HSEsol gives Ti₂Mo₂Cu in I4/mmm a calculated energy gap of 0.0 eV.
GW (G₀W₀@r2SCAN) predicts that MgAgCl₃ in P3̄1m has a calculated min. direct gap of 5.438 eV.
DFT (PBEsol) gives In4AlAs5 in Imm2 a B0 of 58 GPa.
M06-SX gives Sr2RuGa in R3m (+0.75% biaxial strain in the (0001) plane) a density of states within about 0.2 eV of the Fermi energy of 0.711 states/eV per atom.